DFT results

Crystal; Space group; Theory; Result
cubic AgAl2(110) slab; Fm-3m; r²SCAN; vacuum work function 4.56 eV
tetragonal Er5Pd2Cu; I4/mcm; r²SCAN; "density 9.81 g/cm³; DOS(EF) 0.958 per eV per atom"
Li2Sb(AsF6)F6; R-3; HSE; calculated band gap Eg 7.89 eV
rhombohedral TlBa2TaO6; R-3; r²SCAN; formation energy from the elements -2.68 eV atom⁻¹